Calculated properties

According to r²SCAN, trigonal BaSrAsI (#164) has a r2SCAN electronic dielectric constant of 5.31. At the r²SCAN level, rhombohedral (H3O)2LiAl3F12 (#166) shows a r2SCAN electronic dielectric constant of 1.87. At the r²SCAN level, monoclinic Si3O4F4 (#5) shows a r2SCAN electronic dielectric constant of 1.91. At the r²SCAN level, cubic ordered K0.5Na0.5C (#198) shows a r2SCAN electronic dielectric constant of 2.48. According to r²SCAN, tetragonal RbAgHgTe2 (#119) has a r2SCAN electronic dielectric constant of 8.19. According to r²SCAN, rhombohedral Cs3Au3As2 (#166) has a r2SCAN electronic dielectric constant of 6.83. According to r²SCAN, tetragonal ordered Cs0.5Rb0.5Cl (#123) has a r2SCAN electronic dielectric constant of 2.69. According to r²SCAN, Tl4TeO5 (P-1) has a r2SCAN electronic dielectric constant of 6.25. According to r²SCAN, monoclinic Mg(SO3F)2·2H2O (#14) has a r2SCAN electronic dielectric constant of 2.10. According to r²SCAN, monoclinic HfTiN2Cl2 (#11) has a r2SCAN electronic dielectric constant of 5.69. According to r²SCAN, rhombohedral ordered Sr0.75Ca0.25S (#166) has a r2SCAN electronic dielectric constant of 4.38. At the r²SCAN level, TlCuAu2S2 (P-31m) shows a r2SCAN electronic dielectric constant of 7.35. At the r²SCAN level, tetragonal Cs2Hg6S7 (#102) shows a r2SCAN electronic dielectric constant of 6.61. At the r²SCAN level, tetragonal Tl4CdF6 (#139) shows a r2SCAN electronic dielectric constant of 3.83. At the r²SCAN level, monoclinic TaI3Br (#12) shows a r2SCAN electronic dielectric constant of 6.57. At the r²SCAN level, monoclinic Rb2CuAuBr6 (#12) shows a r2SCAN electronic dielectric constant of 7.23.